DFT results

FePd5Sb (space group P4/mmm) by PBEsol => N(E) within ~0.4 eV of E_F 0.534 states/eV per atom, highest spin magnetic moment among all atomic sites 3.424 μ_B
Ag2GaS3 (space group Cc) by vdW-DF-cx => N(E) within ~0.4 eV of E_F 0.522 states/eV per atom
NbCo₄Cu (space group F4̄3m), Ir_{Co}, sublattice concentration 1/16 by r2SCAN => substitution energy E_sub -0.36 eV
CaFeGe₂O₆ (space group C2/c) by MACE-MPA-0 (machine-learned potential) (remark: without LO-TO splitting) => highest-frequency Γ mode without LO–TO splitting 769 1/cm
(110)-oriented TmHg surface (space group Pm3̄m), 7.8 Å thick film by PBEsol => mean nearest-neighbour (NN) spacing 3.138 Å, slab thickness d between the centres of the outermost atoms 5.172 Å, minimum interatomic distance 3.106 Å
La8RuIrPt2 (space group P2/m) by r2SCAN => N(E) within ~0.4 eV of E_F 0.897 states/eV per atom
Ag5F6 (space group C2/m), neutral Ag vacancy (site 1 of 3), 33-atom cell by LDA => N(E) within ~0.4 eV of E_F 0.545 states/eV per atom
CdZn3S4 (space group Pmn21), (100) surface, 9.6 Å film by LDA => surface formation energy 0.63 J m⁻²
Hg₂PoTe (space group P4/mmm) by OFR2 => average volume per atom 28.5 Å³/atom
(101̄1)-oriented VCo₆Ge₆ surface (space group P6/mmm), 3.7 Å thick film by PBEsol => surface formation energy 1.73 J m⁻²
Ge₇S₂Se₄Te (space group Cm) by GW (G₀W₀@r²SCAN) (remark: doubtful) => calculated E_gap (HOMO-LUMO) 0.180 eV
Cs₂AgAuCl₆ (space group I4/mmm) by LDA (remark: doubtful: it includes the strain energy of another functional's geometry) => E_form -1.27 eV atom⁻¹
VS₂ (space group Cmcm) by HSE06+D3(BJ) (remark: doubtful) => calculated bandgap energy 0.48 eV
Ba₂Ga₃Si (space group P6̄m2) by PBEsol => C33 78.56 GPa, C44 33.62 GPa, Poisson's ratio from the Hill-averaged bulk and shear moduli 0.210, polycrystalline longitudinal sound velocity 4.139 km/s, transverse elastic wave velocity in the polycrystal 2.506 km/s, Θ_D (elastic) 275.3 K
In3Ga2P2Sb3 (space group C2), Zn substituting for Ga, 1 in 6 by r2SCAN => lattice parameter a 13.69 Å, b-axis lattice constant 6.106 Å, c 9.621 Å, mean distance between the dopant and its 4 nearest neighbours 2.558 Å, volume change per atom -0.263 %
Sb₂STe₂, neutral V_{S} (6-fold site) in a sheet, 40-atom host supercell, chemical potentials taken from the elemental phases by PET-OMat-S (machine-learned potential) => formation energy E_f 1.49 eV
zinc-blende BeS (space group F4̄3m), Ru_{Be}, sublattice concentration 1/27 by r2SCAN => lattice parameter a 4.891 Å, mean distance between the dopant and its 4 nearest neighbours 2.289 Å, volume change per atom 1.363 %
rock-salt GaTe, Zn_{Ga}, sublattice concentration 1/27 by vdW-DF3-opt2 (remark: doubtful) => substitution energy E_sub -0.14 eV
TiCrAs (space group P6̄2m), Al_{As} (next to 6 Cr and 3 Ti), sublattice concentration 1/9 by MACE-MPA-0 (machine-learned potential) => substitution energy E_sub 1.71 eV
Cd₂ZnS₃ (space group Pmn2₁), neutral V_{Cd} (site 2 of 2), simulation box of 24 atoms by PBEsol (remark: doubtful) => M_tot per cell 0.480 μ_B, highest spin magnetic moment among all atomic sites 0.107 μ_B
ordered Mg₀.₅Cd₀.₅Se (space group P4̄m2) by HSE06 => average electron effective mass 0.17 mₑ
Ti₂RuFe₂IrZnGa (space group I2₁2₁2₁) by PBEsol+DMFT => largest long-lived d-shell local moment in the paramagnetic state 0.929 μ_B, max. d-shell μ_inst 1.922 μ_B, quasiparticle mass renormalisation 1.650
BaPdSeS (space group P2₁/m) by r2SCAN => calculated bandgap energy 0.40 eV
MgZrRuRh (space group P4mm), neutral Zr_{Rh}, simulation box of 32 atoms by r2SCAN => average displacement of first-nearest-neighbor atoms away from the defect site 0.039 Å, maximum host-atom displacement Δr_max 0.270 Å
ordered Hg₀.₂₅Zn₀.₇₅S (space group Pmn2₁), Bi_{S} (site 2 of 3), sublattice concentration 1/16 by HSE06 => calculated largest gap near E_F 0.686 eV, calculated E_gap (HOMO-LUMO) 0.686 eV, M_tot per cell 1 μ_B, highest spin magnetic moment among all atomic sites 0.249 μ_B
epsilon-Fe₅Al₈, Pd_{Fe} (12-fold site), sublattice concentration 1/10 by PBEsol => substitution energy E_sub -0.48 eV
Hf₂ZrSeTe₅ (space group P3m1), Bi_{Hf} (next to 6 Te), sublattice concentration 1/8 by SOGGA => N(E) within ~0.4 eV of E_F 0.291 states/eV per atom
Ti2CoNiSi2 (space group Pmc21) by MACE-MPA-0 (machine-learned potential) => E_form -0.85 eV atom⁻¹
(100)-oriented TlInSe surface (space group C2/m), 10.8 Å thick film by PBEsol => surface formation energy 0.26 J m⁻²
Mg3LaAl8 (space group P3), neutral Mg-on-Al antisite (site 2 of 4), 36-atom cell, from the pure elements by WC (remark: doubtful: it includes the strain energy of another functional's geometry) => formation energy E_f 0.44 eV
(110)-oriented NaCl-type AmP surface, 10.0 Å thick film by HSE06 => calculated bandgap energy 0.00 eV
(110)-oriented MgSc₃Pd₂ surface (space group P4/mmm), 11.9 Å thick film by r2SCAN => N(E) within ~0.2 eV of E_F 0.853 states/eV per atom